{"compound": "MnZn3", "space_group": "P4/mmm", "system": "under biaxial strain of +0.8% in the (001) plane", "method": "PBE", "strain normal to the (001) plane [%]": -0.851}
{"compound": "Cs2BrI", "space_group": "P4/mmm", "system": "-0.5% biaxial strain in the (001) plane", "method": "PBE", "strain normal to the (001) plane [%]": 0.195}